DFT results

r²SCAN run on Ti5Al11 [I-4m2] finished: density = 3.56 g/cm3, energy relative to the most stable decomposition products = 9 meV/atom, cohesive energy (E_coh) = 4.39 eV/atom, electronic DOS g(EF) = 0.35 per eV per atom
GGA-PBE run on KMnI4 [R-3] finished: net magnetic moment μ = 0.67 Bohr magnetons per atom
r²SCAN run on Li2V7O9 [C2/m] finished: density = 5.14 g/cm3, energy relative to the most stable decomposition products = 3 meV/atom, cohesive energy (E_coh) = 5.82 eV/atom, electronic DOS g(EF) = 0.25 per eV per atom
HSE06 run on Sc2ZrCl4 [C2/m] finished: computed minimum vertical gap between the valence and conduction bands = 0.64 eV